Simulation summary

bare Pt(111) surface, Cl atom (in ClF; bonded to F, and to Pt of the surface) of reacted ClF3 (split into ClF (on Pt) and 2 × F (on Pt)), θ = 0.94 nm⁻² | r2SCAN on r2SCAN+rVV10 geometries (remark: other products may be lower) | Bader charge on Cl in the ground state 0.48 e | Bader charge on Cl in the core-hole state, including the charge of the hole 0.49 e | number of electrons gained by the adsorbate on core-hole formation from Bader analysis, which overestimates the charge transfer 0.94
clean β-Ga2O3(010) slab, Cl atom (bonded to Ga of the surface; accepting an H bond from O) of reacted HCl (split into Cl (on Ga) and H (on O)), θ = 0.73 nm⁻² | r2SCAN on r2SCAN+rVV10 geometries (remark: the surface is metastable, as it has a lower form; other products may be lower) | Bader charge on Cl in the ground state -0.57 e | Bader charge on Cl in the core-hole state, including the charge of the hole 0.12 e | number of electrons gained by the adsorbate on core-hole formation from Bader analysis, which overestimates the charge transfer 0.31
zinc selenide (ZnSe), Cl substituting for Se next to N substituting for Se, charge 0, atom: Cl with 4 Zn at 2.52 to 3.16 Å, part of the defect | DFT-r2SCAN | ground-state Bader charge of Cl -0.67 e
TiN(111) with a mixed O/OH termination (O:OH = 2:1) filling all sites of the next N layer, Cl atom (in Cl5Si2; bonded to Si; one of 5 alike) of the adsorbed product of the step O-H* + Si2Cl6 → O-Si(SiCl3)Cl2* + HCl (SiCl3 = trichlorosilyl), θ = 1.08 nm⁻² | r2SCAN on r2SCAN+rVV10 geometries (remark: an idealized termination; the product may have lower forms; the hole is probably overscreened in this small cell; a charge-transfer final state, so the main line may lie higher) | Bader charge on Cl in the core-hole state, including the charge of the hole -0.11 e | number of electrons gained by the adsorbate on core-hole formation from Bader analysis, which overestimates the charge transfer 0.65
clean NiSi(010) (Pnma setting, b the shortest axis), Cl atom (bonded to Si of the surface; one of 2 alike) of intact adsorbed InCl3, θ = 0.89 nm⁻² | r2SCAN on r2SCAN+rVV10 geometries (remark: the thin slab distorts; the surface is metastable, as it has a lower form; partly dissociated, with a bond stretched by over 18%; at best metastable, as a reacted form is lower) | Bader charge on Cl in the ground state -0.75 e | Bader charge on Cl in the core-hole state, including the charge of the hole -0.10 e | number of electrons gained by the adsorbate on core-hole formation from Bader analysis, which overestimates the charge transfer 0.50
(0001) face of beta-Si3N4 bearing 6.0 OH and 6.0 NH species per square nanometre, Cl atom (bonded to Zr; accepting 2 H bonds from O; one of 4 alike) of intact adsorbed ZrCl4, θ = 0.67 nm⁻² | r2SCAN on r2SCAN+rVV10 geometries (remark: the surface is metastable, as it has a lower form; a bond of the surface opens) | Bader charge on Cl in the ground state -0.69 e | Bader charge on Cl in the core-hole state, including the charge of the hole 0.03 e | number of electrons gained by the adsorbate on core-hole formation from Bader analysis, which overestimates the charge transfer 0.15 | initial-state ΔBE(Cl 2p3/2) range across like atoms (max − min) 0.13 eV
bare Rh(111), Cl atom (bonded to W, and to 2 Rh of the surface; Cl-W 2.89 Å, Cl-surface Rh 2.43 to 2.45 Å) of intact adsorbed WOCl4, coverage 1.01 per nm² | r2SCAN on r2SCAN+rVV10 geometries (remark: partly dissociated, with a bond stretched by over 18%; at best metastable, as a reacted form is lower) | Bader charge on Cl in the ground state -0.47 e | Bader charge on Cl in the core-hole state, including the charge of the hole -0.02 e | number of electrons gained by the adsorbate on core-hole formation from Bader analysis, which overestimates the charge transfer 0.67
CoSi2(111) without adsorbates, its outer trilayer consisting of one Co plane between two Si planes, Cl atom (bonded to Mo, and to Si and Co of the surface) of intact adsorbed MoOCl4, θ = 0.91 nm⁻² | r2SCAN on r2SCAN+rVV10 geometries (remark: partly dissociated, with a bond stretched by over 18%; at best metastable, as a reacted form is lower) | Bader charge on Cl in the ground state -0.60 e | Bader charge on Cl in the core-hole state, including the charge of the hole -0.07 e | number of electrons gained by the adsorbate on core-hole formation from Bader analysis, which overestimates the charge transfer 0.59
an extra Cl atom in amorphous Ta4N5, in one cell, at the most stable site, with nearby atoms Ta 2.43, Ta 2.57, Ta 2.72, Ta 3.11 Å away | DFT-r2SCAN (remark: a most stable site has a host atom moved to another place, and a lower one may have been missed; a learned potential made the glass) | Cl Bader charge -0.69 e | estimated partial volume per Cl atom 17.0 Å3 | displacement of the most displaced host atom (N) 2.91 Å
ruthenium(IV) oxide (RuO2) (P42/mnm), Cl in an interstitial position, lowest-energy site, Cl kicks out O and occupies its site, Cl coordinated by 3 Ru and 8 O, host O displaced off-lattice | DFT-r2SCAN (remark: run without spin, though r2SCAN would give the crystal moments) | Bader charge on Cl -0.39 e | volume of the Cl atom's Bader basin 15.7 Å3
clean monoclinic HfO2(001) slab, Cl atom (bonded to B, and to 2 Hf of the surface; one of 2 alike) of intact adsorbed BCl3, θ = 0.95 nm⁻² | r2SCAN on r2SCAN+rVV10 geometries (remark: the surface is metastable, as it has a lower form; at best metastable, as a reacted form is lower; a bond of the surface opens) | Bader charge on Cl in the ground state -0.67 e | Bader charge on Cl in the core-hole state, including the charge of the hole 0.01 e | number of electrons gained by the adsorbate on core-hole formation from Bader analysis, which overestimates the charge transfer 0.22 | initial-state ΔBE(Cl 2p3/2) range across like atoms (max − min) 0.24 eV
single Cl atom inserted into amorphous W2C, in one cell, at the highest saddle of the easiest endless path, with nearby atoms W 2.38, W 2.39, W 2.41, W 2.43, C 2.55, C 2.55, C 2.60, W 2.82 Å away | DFT-r2SCAN (remark: a learned potential made the glass) | Cl Bader charge -0.70 e | estimated partial volume per Cl atom 22.6 Å3 | displacement of the most displaced host atom (W) 1.12 Å